First-principles data

When the reaction Hf(NMe2)4 → HfC8H24N4(H)* (in which the surface's O-H bond parts, with what it took from the surface in brackets; Hf(NMe2)4 = tetrakis(dimethylamido)hafnium) at a full inhibitor layer of dichlorodimethylsilane (bound by SiMe2Cl2 + H* → SiC2H6Cl* + HCl; 3.3 per nm²), less one molecule per cell, on amorphous HfO2 with 6.7 OH per nm² (1.19 nm² cell, gas at 10 Pa) is calculated with transition-state theory on HSE06-D3(BJ)//r2SCAN+rVV10 (remark: not checked against measurements; one patch of a glass that a learned potential made; with estimated vibrations), the log10 of the rate constant of the reaction from the adsorbed state in s⁻¹ (250 °C) is 1.3. When the reaction Hf(NMe2)4 → C8H23HfN4* + H* (by C-H scission; Hf(NMe2)4 = tetrakis(dimethylamido)hafnium) at a full inhibitor layer of (dimethylamino)trimethylsilane (bound by SiMe3(NMe2) → SiC5H14N* + ½ H2; 2.2 per nm²), less one molecule per cell, on bare Ru(10-10) (0.92 nm² cell, gas at 10 Pa) is calculated with transition-state theory on optB88-vdW//r2SCAN+rVV10 (remark: not checked against measurements; crowded by its periodic images; its electronic state is in doubt; r2SCAN+rVV10's magnetism here may be an artefact; with estimated vibrations), the Arrhenius activation energy of the reaction from the adsorbed state (250 °C) is 0.43 eV and the log10 of the rate constant of the reaction from the adsorbed state in s⁻¹ (250 °C) is 4.2. When tricarbonyl(trimethylenemethane)ruthenium adsorbed on a full inhibitor layer of 1-octanethiol (bound by OctSH → C8H17S* + ½ H2; 5.6 per nm²), less one molecule per cell, on TiN(100) (clean surface) (lateral cell area 1.78 nm², under 10 Pa of gas) is calculated with transition-state theory on r2SCAN+rVV10 (remark: not checked against measurements; its electronic state is in doubt; the reference layer relaxed to a lower form; with estimated vibrations), the log10 of the equilibrium fractional coverage by the intact molecule, ignoring reactions (250 °C) is -10.0. When the reaction MoCl5 → MoCl4* + Cl* at a full inhibitor layer of (dimethylamino)dimethyl(octyl)silane (bound by SiMe2(nOct)(NMe2) → SiC12H28N* + ½ H2; 2.6 per nm²) on bare Mo(110) (1.54 nm² cell, gas at 10 Pa) is calculated with transition-state theory on r2SCAN+rVV10 (remark: not checked against measurements; each molecule is taken to wait as the bound ion; from a constrained structure, not a true saddle; the adsorbed precursor is ionized, so this holds only at about one per cell; with estimated vibrations), the Arrhenius activation energy of the reaction from the adsorbed state (400 °C) is 1.30 eV, the log10 of the prefactor of the reaction from the adsorbed state in s⁻¹ (400 °C) is 12.0, the log10 of the rate constant of the reaction from the adsorbed state in s⁻¹ (400 °C) is 2.2 and the log10 of the forward rate per site in s⁻¹, ignoring the reverse reaction (400 °C) is 2.2. We ran optB88-vdW//r2SCAN+rVV10 on the reaction Hf(MeCp)2Me(OMe) → C14H19HfO* + H* (by C-H scission; Hf(MeCp)2Me(OMe) = methoxo(methyl)bis(methylcyclopentadienyl)hafnium) on clean TiSi2(001) with the C54 structure (A = 1.57 nm² per cell) (remark: r2SCAN+rVV10 missed its lab check on barriers; a lower, reacted state exists; the saddle may be that of another motion; the slab has a lower form) and found that its activation barrier (from the adsorbed state) is 0.24 eV. We ran transition-state theory on optB88-vdW//r2SCAN+rVV10 on the reaction Hf(NMe2)4 → C8H23HfN4* + H* (by C-H scission; Hf(NMe2)4 = tetrakis(dimethylamido)hafnium) at a full inhibitor layer of butylphosphonic acid (bound by BuPO3H2 → PC4H10O3* + ½ H2; 4.8 per nm²), less one molecule per cell, on bare platinum(111) (lateral cell area 1.67 nm², under 10 Pa of gas) (remark: not checked against measurements; other bonds change too; the reference layer relaxed to a lower form; with estimated vibrations) and found that its log10 of the net rate per site in s⁻¹, ignoring competing reactions (150 °C) is -13.2, its log10 of the net rate per site in s⁻¹, ignoring competing reactions (250 °C) is -11.7 and its log10 of the net rate per site in s⁻¹, ignoring competing reactions (350 °C) is -10.8. When MoO2Cl2 adsorbed on a full inhibitor layer of butanethiol (bound by BuSH + NH2* → C4H9S* + NH3; 3.4 per nm²), less one molecule per cell, on Si(100)-2×1 fully covered by H–Si–Si–NH2 dimers with the same orientation along the row (A = 1.18 nm² per cell) is calculated with rev-vdW-DF2//r2SCAN+rVV10 (remark: not checked against measurements), the molecular adsorption energy (negative if bound) is -1.05 eV. When the reaction O-H* + Ru(C6H6)(chd) → O-Ru(chd)(C6H6·H)* (Ru(C6H6)(chd) = (benzene)(1,3-cyclohexadiene)ruthenium) on OH- and NH-terminated β-Si3N4(0001) (6.0 OH/nm², 6.0 NH/nm²) (A = 1.50 nm² per cell) is calculated with r2SCAN+rVV10 (remark: not checked against measurements; the slab has a lower form), the reaction energy (from the separated reactants to the adsorbed products) is 0.26 eV. We ran transition-state theory on r2SCAN+rVV10 on tris(cyclopentadienyl)lanthanum adsorbed on a full inhibitor layer of butanethiol (bound by BuSH → C4H9S* + ½ H2; 6.1 per nm²) on bare tungsten(110) (A = 1.48 nm² per cell) (remark: not checked against measurements; with estimated vibrations) and found that its Arrhenius activation energy of molecular desorption (250 °C) is 0.51 eV, its log10 of the prefactor of molecular desorption in s⁻¹ (250 °C) is 17.6, its log10 of the rate constant of molecular desorption in s⁻¹ (150 °C) is 11.5 and its log10 of the rate constant of molecular desorption in s⁻¹ (250 °C) is 12.7. When tricarbonyl(trimethylenemethane)ruthenium adsorbed on a full inhibitor layer of bis(dimethylamino)dimethylsilane (bound by SiMe2(NMe2)2 + H* → SiC4H12N* + C2H7N; 2.0 per nm²) on Mo native oxide, modeled as a-MoO3 with 4.1 OH/nm² (A = 1.46 nm² per cell) is calculated with r2SCAN+rVV10 (remark: one patch of a glass that a learned potential made), the shortest distance from the molecule's H to the surface's O is 2.41 Å, the height of the precursor's Ru above the undisturbed layer's top heavy atom is 0.9 Å and the net Bader charge of the adsorbed molecule is 0.00 e. We ran transition-state theory on optB88-vdW//r2SCAN+rVV10 on the reaction Hf(OiPr)4 → C12H27HfO4* + H* (by C-H scission; Hf(OiPr)4 = tetraisopropoxohafnium) on bare Cu(111) (1.48 nm² cell, gas at 10 Pa) (remark: r2SCAN+rVV10 missed its lab check on sticking probabilities; assumes that the H is carried off) and found that its log10 of the net rate per site in s⁻¹, ignoring competing reactions (150 °C) is 2.2, its log10 of the net rate per site in s⁻¹, ignoring competing reactions (250 °C) is 3.7, its log10 of the net rate per site in s⁻¹, ignoring competing reactions (350 °C) is 3.2 and its log10 of the net rate per site in s⁻¹, ignoring competing reactions (450 °C) is 2.3. We ran transition-state theory on rev-vdW-DF2//r2SCAN+rVV10 on the reaction PhPO3H2 → C6H6O3P* + H* (by O-H scission, opening one of the surface's Si-O bonds; PhPO3H2 = phenylphosphonic acid) on methylated a-SiO2 representing SiOCH, with surface densities of 2.8 nm⁻² for Si-CH3 and 1.4 nm⁻² for OH (lateral cell area 1.45 nm², under 10 Pa of gas) (remark: this method missed its lab check on sticking probabilities; a lower path may exist; one patch of a glass that a learned potential made; the slab may have a lower form; with estimated vibrations) and found that its log10 of the rate constant of the reaction from the adsorbed state in s⁻¹ (250 °C) is -3.8. When the reaction Ru(tmm)(CO)3 → Ru(tmm)(CO)2* + CO (Ru(tmm)(CO)3 = tricarbonyl(trimethylenemethane)ruthenium) on (0001) face of 4H-SiC with a single hydrogen atom on every outermost silicon (A = 0.98 nm² per cell) is calculated with r2SCAN+rVV10 (remark: this method missed its lab check on barriers; on the hexagonally stacked one of this polytype's two terraces), the activation barrier (from the adsorbed state) is 1.95 eV and the transition-state energy (relative to the separated reactants) is 1.61 eV. When bis(dimethylamino)dimethylsilane adsorbed on wz-CoO(0001) with 5.7 bridging OH nm⁻², as a model of the native oxide on cobalt (lateral cell area 1.40 nm², under 10 Pa of gas) is calculated with transition-state theory on HSE06-D3(BJ)//r2SCAN+rVV10 (remark: not checked against measurements; includes a rearrangement of the surface), the log10 of the equilibrium fractional coverage by the intact molecule, ignoring reactions (250 °C) is -9.4. We ran rev-vdW-DF2//r2SCAN+rVV10 on bis(ethylcyclopentadienyl)ruthenium adsorbed on a full inhibitor layer of (dimethylamino)trimethylsilane (bound by SiMe3(NMe2) → SiC5H14N* + ½ H2; 2.0 per nm²) on bare rhodium(111) (A = 0.99 nm² per cell) (remark: not checked against measurements; crowded by its periodic images; its electronic state is in doubt; r2SCAN+rVV10's magnetism here may be an artefact) and found that its molecular adsorption energy (negative if bound) is -0.96 eV. We ran transition-state theory on HSE06-D3(BJ)//r2SCAN+rVV10 on H2 adsorbed on amorphous WO3 with 4.1 OH per nm² (a model of tungsten's native oxide), carrying the product of O-H* + Mo(cht)(CO)3 → O-Mo(CO)3(cht·H)* (A = 1.46 nm² per cell) (remark: not checked against measurements; one patch of a glass that a learned potential made; the precursor's own reaction is doubtful) and found that its Arrhenius activation energy of molecular desorption (250 °C) is 0.03 eV, its log10 of the rate constant of molecular desorption in s⁻¹ (150 °C) is 12.0, its log10 of the rate constant of molecular desorption in s⁻¹ (250 °C) is 12.1, its log10 of the rate constant of molecular desorption in s⁻¹ (350 °C) is 12.1 and its log10 of the rate constant of molecular desorption in s⁻¹ (450 °C) is 12.1.